Simulation summary

Crystal  Case  Method  Remark  Quadrupole coupling C_Q of ¹⁷O [MHz]
low-density a-InGaZnO4 (ρ = 5.24 g/cm³)  O atom (bonded to 2 In and 2 Zn at 1.97 to 2.29 Å), undefected host, quenched structure no. 5  r2SCAN with semicore states  such values missed their lab check; a learned potential made the glass  -1.85